First-principles data

## bixbyite indium sesquioxide, cobalt dopant on an indium site (Co_In), charge +1, spin 1/2, on the In site with 6 O at a mean 2.18 Å, about S6 symmetry, nucleus: In with 6 O at 2.17 to 2.21 Å, 5.07 Å from the atom with the most spin, mean of 6 alike
r2SCAN on HSE06 geometries results
¹¹⁵In nuclear quadrupole coupling constant: 147 MHz
∫(ρ↑ − ρ↓) dV over the atom's Voronoi cell: 0.000 electrons